Simulation summary

compound, symmetry, theory, bulk modulus B [GPa]
hexagonal Ta-Zn compound TaZn2, P6_3/mmc, r2SCAN, 169
monoclinic lithium tantalum molybdenum hydride LiTa2MoH6, C2/m, r2SCAN, 147